First-principles data

LaCu2InO4 (P-3m1), +3% biaxial strain in the (0001) plane, other dimensions held / OFR2 / energy relative to the unstrained structure: 17.93 meV per atom / mean in-plane stress σ<sub>∥</sub> (positive = tensile): 5.870 GPa
LiCaRuGa3 (R3m), +0.75% biaxial strain in the (0001) plane / LDA / theoretical energy gap: 0.00 eV